DFT results

Calculations on InGaZnO4 (R3m) with Al on 6.25% of the Zn sites (7.7×10²⁰ cm⁻³) (crystal with Ga and Zn in separate layers, periodic array of neutral dopants, at the undoped r2SCAN lattice, site symmetry 3m) with r2SCAN (remark: not checked against measurements) yield a mean bond distance between the aluminum atom and its first neighbours of 1.808 Å, a smallest interatomic separation between Al and its nearest neighbors (NN) of 1.807 Å, a longest first-neighbour distance around the aluminum atom of 1.812 Å, a distance of Al from the ideal lattice position of 0.01 Å and a mean NN distance d_NN of the replaced atom (undoped host) of 1.987 Å.
With r2SCAN, we obtain for Al-substituted Si3Ge (P-4m2, 1.04% of Si atoms replaced, dopant density 3.8×10²⁰ cm⁻³) (ordered alloy, periodic array of neutral dopants, site beside 2 Si and 2 Ge, at the undoped r2SCAN lattice, site symmetry mm2) (remark: not checked against measurements; another form is close in energy, and other methods may prefer it) a mean bond distance between the aluminum atom and its first neighbours of 2.425 Å, a smallest interatomic separation between Al and its nearest neighbors (NN) of 2.417 Å, a longest first-neighbour distance around the aluminum atom of 2.433 Å, a distance of Al from the ideal lattice position of 0.01 Å, a mean NN distance d_NN of the replaced atom (undoped host) of 2.379 Å and a mean linear strain ε_lin if the fixed-cell constraint were released of 0.063 %.
Calculations on ZnO (P63mc) with Al on 2.78% of the Zn sites (1.2×10²¹ cm⁻³) (periodic array of neutral dopants, at the undoped r2SCAN lattice, site symmetry 3m) with r2SCAN (remark: not checked against measurements) yield a mean bond distance between the aluminum atom and its first neighbours of 1.791 Å, a distance of Al from the ideal lattice position of 0.01 Å and a mean NN distance d_NN of the replaced atom (undoped host) of 1.973 Å.
With r2SCAN, we obtain for rhombohedral InGaZnO4 (R3m) with Al substituting for 11.1% of the In (1.4×10²¹ dopants per cm³) (crystal with Ga and Zn in separate layers, periodic array of neutral dopants, at the undoped r2SCAN lattice, site symmetry m) (remark: not checked against measurements; the cell's shape limits the site symmetry) a mean bond distance between the aluminum atom and its first neighbours of 1.990 Å, a smallest interatomic separation between Al and its nearest neighbors (NN) of 1.980 Å, a longest first-neighbour distance around the aluminum atom of 2.008 Å, a distance of Al from the ideal lattice position of 0.01 Å and a mean NN distance d_NN of the replaced atom (undoped host) of 2.188 Å.